Simulation summary

Al₃BN₂Sb₂ (P3m1) | r2SCAN meta-GGA | mass density: 4.521 g/cm³ | mean nearest-neighbour (NN) spacing: 1.963 Å | cell length a: 3.232 Å | unit cell dimension c: 14.75 Å | average distance from the Sb site to its first coordination shell: 2.719 Å
In2GaAl3P6 (P-4m2) | PET-OMAD-S+D3(BJ) (machine-learned potential) | minimum optical phonon frequency ω_min at the Γ point (imaginary modes negative): 50.21 cm⁻¹ | average lattice thermal conductivity at 300 K: 25.09 W/m·K | κ_L perpendicular to c at 300 K: 29.08 W/m·K | c-axis phonon thermal conductivity κ_ph at T = 300 K: 17.11 W/m·K | isotopically pure lattice thermal conductivity κ_pure at 300 K, averaged over x, y and z: 25.23 W/m·K
gallium aluminum antimonide Ga₂AlSb₃ (C222₁) | DFT (PBEsol) (remark: without LO-TO splitting) | ω_max(Γ): 313 cm⁻¹
lithium rubidium sodium sulfide LiRbNa₂S₂ (P4mm) | r2SCAN meta-GGA | volume per atom: 25.1 Å^3/atom
KTlPb2Br6 (R3) | DFT (PBEsol) | minimum optical phonon frequency ω_min at the Γ point (imaginary modes negative): 31.17 cm⁻¹ | average high-frequency dielectric constant: 4.616 | n_∞ (orientational average): 2.149
magnesium gallium aluminum oxide MgGaAlO₄ (Imma) | HSE06 hybrid DFT | minimum optical phonon frequency ω_min at the Γ point (imaginary modes negative): 160.5 cm⁻¹
CsSnH (Ama2) | r2SCAN+SOC | volume per atom: 34.4 Å^3/atom
Ga2AlPSb2 (P3m1) | r2SCAN meta-GGA | formation energy from the elements: -0.31 eV/atom